| compound | case | method | remark | net reaction energy of the F impact, relaxed slab with F and all ejecta at rest, against the untouched slab and free projectile [eV] |
|---|---|---|---|---|
| (100)-oriented silicon with 13.5 × 10¹⁴ fluorine atoms/cm² added to its bare p(2×2) asymmetric-dimer surface | one impact of a neutral 5 eV F atom, θ = 0°, impact point 0.1 Å from the uppermost Si atom, impact parameters 1.30 Å and 1.50 Å to two F atoms at +0.8 Å and +0.6 Å relative to the top, T_s = 0 K | RPBE on r2SCAN geometries | not checked against measurements; one trajectory, not a mean | -3.19 |